Simulation summary

When TiNi15Al4 [P4/mmm] is calculated with DFT-PBE, the largest atomic spin magnetic moment is 0.270 Bohr magnetons.
We ran DFT-PBE on Cr1 O6 Sr2 V1 [Fm-3m, no. 225] and found that its largest atomic spin magnetic moment is 2.318 Bohr magnetons.
When HfZrV2O8 [C222] is calculated with DFT-PBEsol, the largest atomic spin magnetic moment is 0.843 Bohr magnetons.
We ran rVV10 on As1 Ba1 Ni2 P1 [P4mm, no. 99] (spins ferromagnetic) and found that its largest atomic spin magnetic moment is 0.238 Bohr magnetons.